{"compound": "Sr4BiTe2Br", "space_group": "I4/mmm", "system": "Se substituting for Br, 1 in 4", "method": "DFT-r2SCAN", "unit cell dimension a [Å]": 6.672, "lattice constant c [Å]": 13.39, "average distance from the impurity site to the 6 nearest atoms [Å]": 3.209, "relative variation of the volume per atom [%]": -0.785}
{"compound": "Ir2ZnAl", "space_group": "P4/mmm", "method": "DFT-r2SCAN", "unit cell dimension a [Å]": 2.991, "lattice constant c [Å]": 6.010}
{"compound": "monoclinic ZnHgCdS₃", "space_group": "P2₁, No. 4", "system": "point defect Ag_Hg, sublattice concentration 1/6", "method": "DFT-r2SCAN", "unit cell dimension a [Å]": 6.983, "cell length b [Å]": 6.596, "lattice constant c [Å]": 6.991, "average distance from the impurity site to the 4 nearest atoms [Å]": 2.525, "relative variation of the volume per atom [%]": -0.704}
{"compound": "CrMnAs", "space_group": "P4/nmm", "system": "Ti substituting for Mn, 1 in 8", "method": "DFT-PBEsol", "remark": "doubtful", "unit cell dimension a [Å]": 3.599, "lattice constant c [Å]": 6.102, "average distance from the impurity site to the 9 nearest atoms [Å]": 2.650, "relative variation of the volume per atom [%]": 1.265}
{"compound": "tetragonal PdFeP", "space_group": "P4/nmm, No. 129", "method": "DFT-r2SCAN", "unit cell dimension a [Å]": 3.646, "lattice constant c [Å]": 5.711, "mass density [g/cm³]": 8.454, "average nearest-neighbor distance ⟨d_NN⟩ [Å]": 2.215, "closest atom–atom distance [Å]": 2.177}
{"compound": "Cu4MnSe4", "space_group": "I-42m", "method": "DFT-r2SCAN", "unit cell dimension a [Å]": 5.570, "lattice constant c [Å]": 11.25, "mass density [g/cm³]": 5.946, "average nearest-neighbor distance ⟨d_NN⟩ [Å]": 2.416, "closest atom–atom distance [Å]": 2.403}
{"compound": "La3BiO7", "space_group": "Cmcm", "method": "DFT-HSE06", "unit cell dimension a [Å]": 7.839, "cell length b [Å]": 11.16, "lattice constant c [Å]": 7.962}
{"compound": "rhombohedral Al₄RhIr₂Ti", "space_group": "R-3m, No. 166", "method": "DFT-r2SCAN", "remark": "not the ground state", "unit cell dimension a [Å]": 4.288, "lattice constant c [Å]": 20.98}
{"compound": "hexagonal Bi₃Ba₅", "space_group": "P6₃/mcm, No. 193", "system": "point defect Te_Bi, sublattice concentration 1/12", "method": "DFT-r2SCAN", "unit cell dimension a [Å]": 10.23, "lattice constant c [Å]": 8.014, "average distance from the impurity site to the 11 nearest atoms [Å]": 3.961, "relative variation of the volume per atom [%]": -0.260}
{"compound": "1T-tantalum(IV) sulfide", "space_group": "P-3m1, No. 164", "system": "point defect Cr_Ta, sublattice concentration 1/9", "method": "r²SCAN+rVV10", "unit cell dimension a [Å]": 3.374, "lattice constant c [Å]": 5.934, "average distance from the impurity site to the 6 nearest atoms [Å]": 2.408, "relative variation of the volume per atom [%]": 0.235}
{"compound": "Ca3ZnO", "space_group": "R-3m", "system": "Cl substituting for O, 1 in 7", "method": "DFT-r2SCAN", "unit cell dimension a [Å]": 6.899, "lattice constant c [Å]": 8.452, "average distance from the impurity site to the 6 nearest atoms [Å]": 2.671, "relative variation of the volume per atom [%]": 4.793}
{"compound": "U4Te3O4", "space_group": "I4/mmm", "system": "N substituting for O, 12.5% N", "method": "DFT-PBEsol", "unit cell dimension a [Å]": 3.915, "lattice constant c [Å]": 27.03, "average distance from the impurity site to the 4 nearest atoms [Å]": 2.257, "relative variation of the volume per atom [%]": -0.282}
{"compound": "orthorhombic mercuric selenide", "space_group": "Pnma, No. 62", "method": "HSE06+D3", "unit cell dimension a [Å]": 8.666, "cell length b [Å]": 4.191, "lattice constant c [Å]": 6.406, "mass density [g/cm³]": 7.981, "average nearest-neighbor distance ⟨d_NN⟩ [Å]": 2.565, "average spacing between neighboring layers [Å]": 4.333, "experiment": "HgSe (sphalerite, F-43m): density 8.25 g/cm³"}
{"compound": "cubic Co₇Ir", "space_group": "Fm-3m, No. 225", "method": "DFT-PBEsol", "unit cell dimension a [Å]": 7.053}
{"compound": "tetragonal VNbZrN", "space_group": "P4mm, No. 99", "method": "DFT-r2SCAN", "unit cell dimension a [Å]": 3.263, "lattice constant c [Å]": 10.69, "mass density [g/cm³]": 7.268, "average nearest-neighbor distance ⟨d_NN⟩ [Å]": 2.261, "average distance from V to the nearest atom [Å]": 2.333}
{"compound": "hexagonal BiCuSr", "space_group": "P6₃/mmc, No. 194", "system": "point defect Cd_Cu, sublattice concentration 1/8", "method": "DFT-r2SCAN", "unit cell dimension a [Å]": 4.686, "lattice constant c [Å]": 8.949, "average distance from the impurity site to the 3 nearest atoms [Å]": 2.853, "relative variation of the volume per atom [%]": 2.324}
{"compound": "tetragonal AlGaZr₄", "space_group": "P4/mcc, No. 124", "system": "point defect Pb_Ga, sublattice concentration 1/4", "method": "DFT-r2SCAN", "unit cell dimension a [Å]": 6.789, "lattice constant c [Å]": 5.497, "average distance from the impurity site to the 10 nearest atoms [Å]": 2.952, "relative variation of the volume per atom [%]": 2.069}
{"compound": "hexagonal Ni₇Nb", "space_group": "P-6m2, No. 187", "system": "point defect Al_Ni (site 3 of 3), sublattice concentration 1/21", "method": "DFT-r2SCAN", "unit cell dimension a [Å]": 5.054, "lattice constant c [Å]": 4.121, "average distance from the impurity site to the 12 nearest atoms [Å]": 2.550, "relative variation of the volume per atom [%]": 1.288}
{"compound": "B2 InPd", "system": "point defect Ti_In, 25% Ti doping", "method": "DFT-PBEsol", "unit cell dimension a [Å]": 3.220, "average distance from the impurity site to the 8 nearest atoms [Å]": 2.789, "relative variation of the volume per atom [%]": -2.398}
{"compound": "rhombohedral Cd₄NaAs₃", "space_group": "R-3m, No. 166", "system": "point defect Al_Cd (3-fold site), sublattice concentration 1/16", "method": "DFT-r2SCAN", "unit cell dimension a [Å]": 4.472, "lattice constant c [Å]": 33.80, "average distance from the impurity site to the 3 nearest atoms [Å]": 2.554, "relative variation of the volume per atom [%]": -0.679}
{"compound": "monoclinic BiSn₂CaSb", "space_group": "P2₁/m, No. 11", "method": "DFT-PBEsol", "remark": "doubtful: the k-mesh, or the interpolation on it, may be too coarse", "unit cell dimension a [Å]": 4.726, "cell length b [Å]": 4.534, "lattice constant c [Å]": 13.15}
{"compound": "orthorhombic Y₂Sb", "space_group": "Pnma, No. 62", "method": "DFT-r2SCAN", "unit cell dimension a [Å]": 8.151, "cell length b [Å]": 4.367, "lattice constant c [Å]": 9.641, "mass density [g/cm³]": 5.798, "average nearest-neighbor distance ⟨d_NN⟩ [Å]": 3.088, "closest atom–atom distance [Å]": 3.028}
{"compound": "orthorhombic GaCuPdO₄", "space_group": "Imma, No. 74", "system": "point defect Sn_Pd, sublattice concentration 1/4", "method": "DFT-r2SCAN", "unit cell dimension a [Å]": 5.916, "cell length b [Å]": 6.103, "lattice constant c [Å]": 8.504, "average distance from the impurity site to the 6 nearest atoms [Å]": 2.074, "relative variation of the volume per atom [%]": 1.728}
{"compound": "La2Ag3InAl4", "space_group": "P-4m2", "system": "Zn substituting for Ag (5-fold site), 1 in 12", "method": "DFT-r2SCAN", "unit cell dimension a [Å]": 4.447, "lattice constant c [Å]": 11.00, "average distance from the impurity site to the 5 nearest atoms [Å]": 2.569, "relative variation of the volume per atom [%]": -0.460}